First-principles data

| crystal | system | functional | remark | O 1s binding energy (referenced to the vacuum level of the adsorbate-free surface, calibrated to one measured line) [eV] | EB(O 1s) − EB(substrate O 1s) [eV] |
|---|---|---|---|---|---|
| α-cristobalite SiO2(101) with 4.9 single silanols per nm² | surface O atom (bonded to H and Si, and to Al of the adsorbate; donating an H bond to O; level with the adsorbate-free surface's top heavy atom) beside intact adsorbed AlEt3, coverage 0.61 per nm² | HSE06 ΔSCF on r2SCAN+rVV10 geometries | its lab check passed, but had no case like this | 539.24 | 1.29 |